First-principles data

Within transition-state theory on ωB97M-V//r2SCAN+rVV10, the reaction O-H* + HfCpCl3 → O-HfCl3* + CpH (HfCpCl3 = trichloro(cyclopentadienyl)hafnium) at a full inhibitor layer of acetylacetone (enol) (bound by Hacac + OH* → C5H7O2* + H2O; 3.3 per nm²), less one molecule per cell, on amorphous HfO2 with 6.7 OH/nm² (at a gas pressure of 10 Pa, in a 1.19 nm² simulation cell) (remark: not checked against measurements; one patch of a glass that a learned potential made; with estimated vibrations) is found to have a log₁₀ of the net reaction rate per surface site (s⁻¹) at 150 °C, side reactions ignored of -12.7, a log₁₀ of the net reaction rate per surface site (s⁻¹) at 250 °C, side reactions ignored of -10.6 and a log₁₀ of the net reaction rate per surface site (s⁻¹) at 350 °C, side reactions ignored of -9.2.